[harmonic transition-state theory on RPBE//rev-vdW-DF2] AlI2* + NiCl2* → AlClI2* + NiCl* step on the (100) surface of NiAl with Al termination (remark: a lower minimum than the products' lies just after the saddle): log10 of the backward rate constant in s⁻¹ (300 °C, per site at unit coverages) = 5.7
[r2SCAN on HSE06 geometries] alpha-aluminium oxide, complex of Si incorporated on the Al sublattice and C incorporated on the O sublattice (Si_Al–C_O), charge +2, spin 1/2, about C1 symmetry, nucleus: O with 4 Al at 1.83 to 1.99 Å, 2.51 Å from the atom with the most spin (remark: in a test radical the isotropic part was over 25% off the all-electron value): isotropic ¹⁷O hyperfine coupling a = -21.2 MHz, axial ¹⁷O hyperfine coupling b (A∥ = a + 2b) = -9.85 MHz
[RPBE//rev-vdW-DF2] the reaction MoO(NH2)Cl3* + H* → MoO(NH2)Cl2* + HCl* on Mo/N-terminated β-Mo2N(001) (remark: a much lower path may exist; the path's real top is probably higher; only an estimate, as no saddle converged): activation barrier from the separately adsorbed reactants = 4.82 eV
[r2SCAN+rVV10] one hafnium atom on an unsupported 1H-MoTe2 monolayer with a pair of tellurium vacancies stacked directly above one another in the two faces, at the energy maximum along the penetration reaction coordinate (remark: the saddle is unconfirmed): distance from the sheet's mid-plane = 1.37 Å, Bader charge of Hf = 1.24 e, Hirshfeld moment of Hf = 0.11 μB, net spin moment = 0.0 μB, shortest Hf-Mo distance = 2.67 Å, shortest Hf-Te distance = 2.95 Å
[r2SCAN meta-GGA] Pt at the coincidence interface of Mo(110) with bcc Ta(110), substituting on the most open Mo site, one solute atom per 0.63 nm², matched at 9:8 surface cells, rotated by 19.5°, Ta strained by 1.1% and 1.1% (remark: not checked against measurements; an idealized interface, with no sites tried inside the Ta; an atom of the conductor has entered the other material): segregation energy from a substitutional site in bulk Mo (negative if bound) = -1.46 eV
[PBEsol ΔSCF on r2SCAN+rVV10 geometries] bare (0001)-oriented cobalt surface, P atom (bonded to 3 Co of the surface) of reacted PCl3 (split into P (on Co) and 3 × Cl (on Co)), coverage 1.19 × 10¹⁴ cm⁻² (remark: not checked against measurements; other products may be lower): core-level P 2p3/2 binding-energy shift (relative to P bonded to 3 Cl in gaseous PCl3, after adding the adsorbate-free surface's work function) = -6.44 eV
[r2SCAN meta-GGA] amorphous phase of In-Ga-Zn-O with 1:4:1 cation stoichiometry, O atom (bonded to 1 In, 1 Ga and 1 Zn; 2.71 Å from the defect) at interstitial H (charge -1; as H on metal; nearest metals Zn at 1.8 Å, In at 1.9 Å, Ga at 2.9 Å, Zn at 2.9 Å and In at 3.1 Å) (remark: such values missed their lab check; a learned potential made the glass; usually not the lowest form at this charge): quadrupole coupling C_Q of ¹⁷O = 5.03 MHz, field-gradient asymmetry η = 0.26
[r2SCAN+rVV10] Pb-substituted perovskite BaTiO3 (1 Pb on Ba sites per 8 formula units), unstressed R3m structure, pseudo-cubic axes ordered a ≤ b ≤ c (remark: this method missed its lab check; the cell is polar, so this may be a frozen ferroelectric's response): soft-mode frequency along a = 50 cm-1, soft-mode frequency along b = 50 cm-1, soft-mode frequency along c = 50 cm-1, soft-mode share of the ionic permittivity along a = 0.23, soft-mode share of the ionic permittivity along b = 0.23, soft-mode share of the ionic permittivity along c = 0.23
[optB88-vdW on rev-vdW-DF2 geometries] bare Mo(110), ordered monolayer of the carboxylic acid C13H10O2 (R-COOH → RCOO* + ½ H2, R = biphenyl-4-yl) (remark: not checked against measurements; a small difference, which magnifies errors; at one density or more, a carboxylate has bent over, and binds through its carbon too): reaction energy per added molecule (on going from 3.58 to 4.09 per nm², negative if favourable) = -2.7 eV
[HSE06 hybrid DFT] rutile germanium oxide, complex of Ga incorporated on the Ge sublattice and Al incorporated on the Ge sublattice (Ga_Ge–Al_Ge), charge 0, spin 1, about Cs symmetry, nucleus: O with 2 Ge at 1.86 to 1.88 Å and 1 Al at 1.87 Å, 2.62 Å from the atom with the most spin, mean of 2 alike: isotropic ¹⁷O hyperfine coupling a = -2.02 MHz, axial ¹⁷O hyperfine coupling b (A∥ = a + 2b) = -2.69 MHz, quadrupole coupling eQVzz/h of ¹⁷O = 6.29 MHz, field-gradient asymmetry η = 0.74, net spin on the atom (in its Voronoi cell) = 0.028 electrons, net s spin on the atom (in its PAW sphere) = 0.001 electrons
[DFT (PBEsol)] a-InGaZnO4 surface at a coverage of 6.9 OH/nm², band of the Ga-O stretch of O bonded to Ga and Si (one mode per cell) at the reacting site after the step O-SiH3* + H2O → O-SiH2(OH)* + H2 (earlier: SiH3(NiPr2) binds at O-H and loses NiPr2 as HNiPr2), lateral cell size 1.2 nm² (remark: such values missed their lab check in r2SCAN+rVV10; one small patch, and a learned potential made the glass; the product may have lower forms): harmonic wavenumber = 514 cm-1
[r2SCAN-D4/SMD//B3LYP-D4] Ge–Ge oxidation by H2O2(aq) in the Ge(OH)F2-GeH3 cluster model of Ge, 3 further explicit waters, etchant at 1 mol/L, a second alternative to the lowest path found, multistep oxidation (remark: this method missed its lab check; ωB97M-V's barriers for Ge and SiGe are far above those from measured etch rates): Gibbs energy barrier at 25 °C (largest rise from the reactants or any minimum reached first) = 62.9 kJ/mol
[r2SCAN meta-GGA] MgO in Fm-3m, Cu on Mg's site, net spin 2 μB at charge +1 and 1 μB at charge 0 (remark: such energies were too low in their lab check): vertical emission energy if radiative (electron capture at charge +1) = 3.37 eV, vertical photoionization energy (electron release from charge 0) = 5.52 eV, vertical emission energy if radiative (hole capture at charge 0) = 0.17 eV, vertical photoionization energy (hole release from charge +1) = 2.32 eV
[DFT (PBEsol)] Ge(111), with one H on each top Ge atom, band of the antisymmetric C-H stretch of CH3 bonded to N (the higher in wavenumber of 2 such; 3 modes per cell) at the reacting site after the step Ge-H* + Hf(NMe2)4 → Ge-Hf(NMe2)3* + HNMe2, 1.2 nm² cell (remark: not checked against measurements; the product may have lower forms): infrared intensity (per cell, field normal to the surface) = 0.7 km/mol
[ωB97M-V/SMD//B3LYP-D4] aqueous-phase acidic hydrolysis of the silicon–nitrogen bond by H3O⁺ in silicon nitride modeled as the Si(NH2)3-NH2 cluster, associative attack at 1 molar etchant, with 2 more water molecules included explicitly (remark: this method missed its lab check): electronic energy of the reactant complex relative to the separated reactants = -97.6 kJ/mol, electronic energy of the first transition state relative to the separated reactants (Si-O forms) = -85.4 kJ/mol, electronic energy of the first intermediate relative to the separated reactants (adduct) = -103.4 kJ/mol, electronic energy of the second transition state relative to the separated reactants (3 H transfers) = -79.6 kJ/mol, electronic energy of the second intermediate relative to the separated reactants (adduct) = -180.1 kJ/mol, electronic energy of the third transition state relative to the separated reactants (Si-N breaks) = -129.4 kJ/mol
[PBE0-D3(BJ)//ωB97X-D3(BJ)] the gas-phase dissociation MnCp(C2H4)(CO)2 → MnCp(C2H4)(CO) + CO (remark: not checked against measurements; the double hybrid and the other functionals disagree; a ground state's spin is unsure): bond dissociation energy at 0 K = 1.44 eV
[HISS] m-zirconium oxide, Au incorporated on the Zr sublattice (Au_Zr), N↑ − N↓ equivalent to 0 μB at q = -1 and 1 μB at q = -2 (remark: the host also self-traps holes; such values missed their lab check): vertical emission energy if radiative (hole capture at charge -2) = 2.36 eV, vertical photoionization energy (hole release from charge -1) = 5.37 eV
[HSE06 on r2SCAN+rVV10 geometries] polar Pca2₁ phase of HfO2 with 12.5 cat.% Sc and compensating vacancies on 3.12% of O sites, on a (111) polar-phase template at -2% epitaxial strain, in its own energetically favored orientation, one Hf28Sc4O62 quasirandom configuration (remark: not checked against measurements): energy relative to the polar Pca21 film = -1.1 meV per formula unit
[CCSD(T)//ωB97X-D3(BJ)] ligand-exchange pathway from HfF4 + SiH2I2 to HfF3I + SiH2FI in the gas phase (remark: not checked against measurements; its basis overbinds saddles with such heavy atoms, so the barrier is probably too low): activation enthalpy at 298 K (from separated reactants, singlet path) = 32.9 kJ/mol
[r2SCAN meta-GGA] amorphous phase of In-Ga-Zn-O with 1:3:6 cation stoichiometry, O atom (bonded to 1 Ga and 2 Zn; 2.38 Å from the defect) at an O vacancy (charge +2; the missing O was bonded to 2 Ga and 1 Zn; nearest metals Ga at 1.8 Å, Zn at 1.9 Å, Ga at 2.7 Å, In at 3.1 Å and Zn at 3.1 Å) (remark: not checked against measurements; a learned potential made the glass; without the cell's charged background, about 0.2 eV higher per unit of positive charge; with the core hole its sign may differ): initial-state O 1s binding-energy shift (relative to its element's mean in the defect-free film) = -0.04 eV, initial-state O 1s binding-energy shift (relative to the same atom without the defect) = -0.08 eV
[r2SCAN+rVV10] a shorted capacitor of wurtzite ZnO (0001) between N-ended ZrN(111) electrodes, 8 cation planes thick, rock-salt ZrN strained to fit the film, abrupt single-domain model, planes counted from the interface that the polarization points away from (remark: not checked against measurements): mean cation Bader charge in cation plane 1 = 1.30 e, mean cation Bader charge in cation plane 2 = 1.27 e, mean cation Bader charge in cation plane 3 = 1.27 e, mean cation Bader charge in cation plane 4 = 1.27 e, mean cation Bader charge in cation plane 5 = 1.27 e, mean cation Bader charge in cation plane 6 = 1.27 e
[HSE06 on r2SCAN geometries] a-InZnO (In:Zn = 1:2), Zn atom (bonded to 4 O; 3.00 Å from the defect) at interstitial H (charge +1; as a hydroxyl; nearest metals Zn at 2.4 Å, Zn at 2.5 Å, Zn at 2.6 Å, In at 2.7 Å and Zn at 3.0 Å) (remark: such values missed their lab check; a learned potential made the glass): quadrupole coupling C_Q of ⁶⁷Zn = 24.8 MHz
[r2SCAN meta-GGA] Nb4N3 in I4/mmm, Zn migration by the vacancy mechanism, on Nb's site, paired with a vacancy of Nb: Bader charge of Zn (at the transition state) = 0.58 e, magnetic moment of Zn (at the transition state) = 0 μB, relaxation volume (at the transition state) = -2.4 Å³, shortest Zn-N distance (at the transition state) = 2.22 Å, shortest Zn-Nb distance (at the transition state) = 2.76 Å
[RPBE on rescaled r2SCAN geometries] TiAl in P4/mmm, free-standing 1.71 nm diameter [110] nanowire, indices of the four-atom cell, 40 atoms per repeat, as Al20Ti20 (remark: not checked against measurements): excess energy over the bulk crystal (0 K) = 0.433 eV/atom, excess energy per nominal surface area (0 K) = 1.80 J/m²
[PBEsol on rescaled r2SCAN geometries] AlSc in Pm-3m, #221, freestanding NW (wire axis ∥ [110], D = 1.01 nm), 20 atoms per unit cell, composition Al10Sc10, T = 300 K, transport along the wire axis (remark: not checked against measurements): ballistic conductance = 3.81 G₀, ballistic conductance per cross-sectional area = 0.373 ×10¹⁵ S/m², ratio to the bulk's ballistic conductance per area = 0.978, ratio to the bulk's conductivity (at the same constant relaxation time) = 0.345, share of the ballistic conductance in the majority spin channel = 64 %
[optB88-vdW//rev-vdW-DF2] reaction Ru(chd)(CO)3* → Ru(CO)3* + chd* on Al-terminated RuAl(100) precovered with 1.2 chd per nm², 1.61 nm² cell, chd: 1,3-cyclohexadiene (remark: the same calculation in rev-vdW-DF2 missed its lab check on clean surfaces' barriers; a lower path may have been missed; any barrier to entering the layer is left out; DFT didn't follow the whole path): energy of the transition state relative to the gas-phase reactant = -1.02 eV
[RPBE//rev-vdW-DF2] reaction Si2H6* → 2 SiH3* on Co/Si-terminated CoSi(100) precovered with 1.9 (EtCp) per nm², simulation cell of 1.56 nm² in the surface plane (remark: the barrier may be too high, as the path starts above the reactants' lowest state; a lower path, on which other bonds change too, may exist; the clean surface's value is doubtful; the clean surface's cell may differ in width): energy of the transition state less that on the clean surface, both relative to the gas = 0.53 eV
[r2SCAN ΔSCF on r2SCAN+rVV10 geometries] clean (110) surface of InAs, Hf atom (in C6H18HfN3; bonded to 3 N, and to As of the surface) of the adsorbed product of the step Hf(NMe2)4 → Hf(NMe2)3* + NMe2*, coverage 0.64 × 10¹⁴ cm⁻² (remark: not checked against measurements; the product may have lower forms; less sure for a transition metal in a compound): core-level Hf 4f7/2 binding-energy shift (relative to Hf bonded to 4 N in gaseous Hf(NMe2)4) = 0.00 eV, initial-state part of the Hf 4f7/2 shift (relative to Hf bonded to 4 N in gaseous Hf(NMe2)4) = 1.41 eV, final-state (screening) part of the Hf 4f7/2 shift (relative to Hf bonded to 4 N in gaseous Hf(NMe2)4) = -1.41 eV
[ωB97M-V/SMD//B3LYP-D4] low-k OSG Si-O scission by HF with HCl (aqueous, cluster model Si(CH3)2(OH)-OSiH3), associative reaction path, 1 M etchant as a preformed complex, 3 added explicit waters (remark: this method missed its lab check): electronic energy of the product complex relative to the separated reactants = -68.6 kJ/mol
[RPBE+D4] Cl on Al sites at the coincidence-matched interface of bilayer graphene with NiAl(110), one solute atom in 1.04 nm², cells matched 9:20 at the surfaces, in-plane twist 30°, graphene strains 0.8% and -1.2% (remark: the same calculation in r2SCAN missed its lab check; an idealized interface, with no sites tried inside the graphene): Rice-Wang change in the work of separation per solute atom (negative if embrittling) (solute on the NiAl fracture surface) = -0.41 eV
[r2SCAN+rVV10//rev-vdW-DF2] fragmentation SiCl2OCH3(a) → CH3O(a) + SiCl2(a) on (210)-oriented HfSi with silicon termination (axis convention b < c < a) (remark: the same calculation in rev-vdW-DF2 missed its lab check): activation barrier from the adsorbed reactant = 0.74 eV
[RPBE//rev-vdW-DF2] reaction Ir(EtCp)(cod)* + O* → Ir(cyclo[C(CHCH3)CHCHCHCH])(cod)* + OH* on Ir(211), cod: 1,5-cyclooctadiene (remark: this method puts whole depositions too far uphill; an adsorbate's ring lies on the surface, and has nearly left its metal): reaction energy (each species adsorbed separately) = -1.13 eV